Computed values

compound; space group; system; theory; remark; Eb(solute–vacancy), with Eb > 0 for attraction [eV]
Nb4N3; I4/mmm; vacancy-assisted Pt migration, on Nb's site, paired with a vacancy of Nb; optB86b-vdW on r²SCAN geometries; not checked against measurements; 0.61
TiRu; Pm-3m; vacancy-assisted Cr migration, on Ru's site, paired with a vacancy of Ru; PBEsol on r²SCAN geometries; not checked against measurements; -0.08